Computed values

Compound, Symmetry, System, Theory, Lowest optical phonon at the zone centre (negative if imaginary) [cm⁻¹]
ZnO, F-43m, +3.6% shear strain between [001] and [110], PBEsol, 382.7